Cd4S3Te (Pmm2); GGA-PBEsol (remark: doubtful); direction-averaged hole mass mh (harmonic mean): 0.197 m_e
Cd₄Hg₃MgS₄Se₄ (P3m1); GGA-PBE; direction-averaged hole mass mh (harmonic mean): 0.146 m_e